Crystal, Space group, Functional, Mean atomic volume [Å3/atom]
Ce4O4Br3, #139, r2SCAN+rVV10, 20.8
sodium cobalt oxide, #33, r2SCAN+U, 12.6
UNiSb, #216, DFT (PBE), 21.8
CsPdF3, #194, HSE06 hybrid DFT, 17.9
TlAgZn3Te5, #1, r2SCAN+rVV10, 30.5
NpPt2Si2, P4/nmm, r2SCAN meta-GGA, 17.5
Na2BiO3, C2, r2SCAN meta-GGA, 13.8
CeAl2Si2, #164, r2SCAN meta-GGA, 21.2